HSE06 predicts that the Pt_Zr defect in monoclinic ZrO₂ (P2₁/c) (charge +1, spin 1/2, about C1 symmetry, nucleus: Zr with 7 O at 2.04 to 2.34 Å, 2.34 Å from the atom with the most spin) (remark: hardly checked against measurements for such a metal; the isotropic part lacks core polarization) has an axial ⁹¹Zr hyperfine coupling b (A∥ = a + 2b) of 0.32 MHz.

HSE06 predicts that the Hᵢ-La_Hf associate in ordered Hf₀.₅Zr₀.₅O₂ (Pc) (polar orthorhombic phase, Hf and Zr in alternate (001) planes, charge +1, spin 1/2, about C1 symmetry, nucleus: Zr with 7 O at 2.01 to 2.35 Å, 2.11 Å from the atom with the most spin) (remark: a lower, rearranged state exists; the isotropic part lacks core polarization) has an axial ⁹¹Zr hyperfine coupling b (A∥ = a + 2b) of 0.89 MHz.